LAK on r²SCAN geometries run on heavily Ce-doped ZnO (P6₃mc) at a doping level of 8.8×10²⁰ cm⁻³ (2.08% of Zn replaced), neutral dopants repeated periodically, r2SCAN lattice constants of the undoped host, site symmetry m (Cs), SOC neglected (remark: not checked against measurements; another form is close in energy, and other methods may prefer it; the relaxation didn't fully converge) finished: projection of the CBM state onto Ce = 1.0 %, exchange splitting of the conduction band minimum (minority minus majority spin) = 0.007 eV